Calculated properties

Formula & Space group & Theory & Mean atomic volume [Å3/atom] \\
\hline
CaSnTe2 & Pm & r²SCAN+rVV10 & 32.1 \\
calcium tin selenide CaSnSe$_2$ & R$\bar{3}$m, No. 166 & r2SCAN & 27.2 \\